formula	symmetry	case	method	remark	result
Pb₃Hg₅S₆Se₂	P3m1	on the lattice of Cd3Hg5S6Se2	r2SCAN+rVV10+SOC	-	density of states within about 0.4 eV of the Fermi level 0.116 states/eV per atom
Ga₄NP₂Sb	P4̄m2	-	LDA	-	volume 19 Å³ per atom
FrRb₂Ag₃Sb₂	R3̄m	-	PBEsol	doubtful	static dielectric constant 13
SrCu₂GeSi	I4mm	-	r2SCAN	-	density 5.882 g/cm³; mean distance to the nearest neighbour 2.587 Å; lattice constant a 4.202 Å; lattice constant c 10.09 Å; mean distance from the Cu site to its 4 nearest neighbours 2.448 Å
Ba₂BiTaO₆	R3̄	-	r2SCAN	-	lattice constant a 6.094 Å; lattice constant c 14.72 Å; density 8.005 g/cm³; mean distance to the nearest neighbour 2.177 Å
TiSiO4	I-4	-	rigid-ion Morse (force field)	-	bulk modulus 109 GPa
B2 RhAl	Pm-3m	-1% biaxial strain in the (111) plane	HSE06	without LO-TO splitting	highest zone-center phonon frequency 301 cm⁻¹
Nb₂Ru₃Al	Cmmm	-	PBEsol	-	volume 15 Å³ per atom